First-principles data

Task: estimate the PET-MAD-S 1.6 (machine-learned potential) result for W4Nb5 in #164.
Answer: energy of formation -0.02 eV/atom

Q: What does r²SCAN+rVV10 give for Mg4Ir8Al3Si in #221?
A: The energy of formation is -0.72 eV/atom.

Q: What does vdW-DF-C09 give for NiAg2CuAl4 in #156 (remark: doubtful: it includes the strain energy of another functional's geometry)?
A: The energy of formation is -0.20 eV/atom.

Q: What does PET-OMat-S (machine-learned potential) give for Nb2Co5NiAl4 in #139?
A: The energy of formation is -0.45 eV/atom.

Task: estimate the r²SCAN result for SnPbCd6Se6Te2 in #6 (remark: doubtful: it includes the strain energy of another functional's geometry).
Answer: energy of formation -0.55 eV/atom

Q: What does r²SCAN give for RbKNaBi in #186?
A: The energy of formation is -0.52 eV/atom.

Task: estimate the GGA-PBEsol result for ScCuO3 in #167.
Answer: energy of formation -1.90 eV/atom

Task: estimate the HSE result for LiCuAl2Se2S2 in #5.
Answer: energy of formation -1.10 eV/atom

Task: estimate the rev-vdW-DF2 result for NbMo3Se6Te2 in #8.
Answer: energy of formation -0.60 eV/atom

Q: What does r²SCAN+D4 give for PN2F5 in #1?
A: The energy of formation is -2.08 eV/atom.

Task: estimate the PET-OMat-S (machine-learned potential) result for GeSi8C in #160.
Answer: energy of formation 0.19 eV/atom

Task: estimate the HSE result for Hf3C2 in #164.
Answer: energy of formation -0.87 eV/atom

Q: What does r²SCAN give for C18H10F2N2Te4 in P-1 (remark: doubtful: it includes the strain energy of another functional's geometry)?
A: The energy of formation is -0.05 eV/atom.

Q: What does r²SCAN give for In2AlSbAs2 in #44?
A: The energy of formation is -0.36 eV/atom.

Task: estimate the HSE06+D3(BJ) result for HfTi2SSe5 in #156 (remark: doubtful: it includes the strain energy of another functional's geometry).
Answer: energy of formation -1.38 eV/atom

Task: estimate the DFT-LDA result for Nb2CSe2 in #164 (remark: doubtful: it includes the strain energy of another functional's geometry).
Answer: energy of formation -0.86 eV/atom

Q: What does PET-OMAD-S (machine-learned potential) give for Sc5RhZn4 in #123?
A: The energy of formation is -0.52 eV/atom.

Task: estimate the AM05 result for InNbO4 in #15 (remark: doubtful: it includes the strain energy of another functional's geometry).
Answer: energy of formation -2.15 eV/atom

Task: estimate the r²SCAN result for ordered Sc3Sn0.5Ge0.5S2 in #12.
Answer: energy of formation -1.66 eV/atom

Task: estimate the r²SCAN result for Hf2ZnAl in #38.
Answer: energy of formation -0.34 eV/atom

Q: What does GGA-PBEsol give for Sr2Au6Sn in #225?
A: The energy of formation is -0.49 eV/atom.

Task: estimate the PET-OMat-S (machine-learned potential) result for V4TiC5 in #166.
Answer: energy of formation -0.56 eV/atom

Task: estimate the SevenNet-l3i5 (machine-learned potential) result for Pb2HgS2Cl2 in #12.
Answer: energy of formation -0.68 eV/atom

Q: What does PET-OMat-S (machine-learned potential) give for PtGe2SeTe2 in Imm2?
A: The energy of formation is -0.06 eV/atom.

Task: estimate the GGA-PBEsol result for Sc5P4S in #139.
Answer: energy of formation -1.69 eV/atom

Q: What does SCAN+rVV10 give for KNa2P in #59?
A: The energy of formation is -0.41 eV/atom.

Task: estimate the GGA-PBEsol result for Ca4CdSn2 in #166.
Answer: energy of formation -0.60 eV/atom

Q: What does WC give for Cs2Cu2HfSe4 in #1 (remark: doubtful: it includes the strain energy of another functional's geometry)?
A: The energy of formation is -0.93 eV/atom.

Q: What does r²SCAN+rVV10 give for VSn3Se8 in #10?
A: The energy of formation is -0.49 eV/atom.

Task: estimate the TM result for Zr5Ga2C3 in #166.
Answer: energy of formation -0.88 eV/atom

Q: What does PET-OMat-S (machine-learned potential) give for MnCo2Zn3 in #65?
A: The energy of formation is -0.01 eV/atom.

Task: estimate the HSE result for Ag2CoAu9 in #12 (remark: doubtful: it includes the strain energy of another functional's geometry).
Answer: energy of formation -0.03 eV/atom